Computed values

Calculations on gaseous AlH(OMe) (name: hydrido(methoxo)aluminium) with G0W0@ωB97X-D3(BJ)//ωB97X-D3(BJ) (remark: not checked against measurements) yield an IE of occupied level 7, numbered from the top with degenerate levels merged of 16.4 eV, an IE of occupied level 8, numbered from the top with degenerate levels merged of 22.4 eV and an IE of occupied level 9, numbered from the top with degenerate levels merged of 30.6 eV. With G0W0@ωB97X-D3(BJ)//ωB97X-D3(BJ), we obtain for gaseous ZrF3Cl (name: chlorotrifluorozirconium) (remark: not checked against measurements) an IE of occupied level 7, numbered from the top with degenerate levels merged of 35.7 eV and an IE of occupied level 8, numbered from the top with degenerate levels merged of 36.4 eV.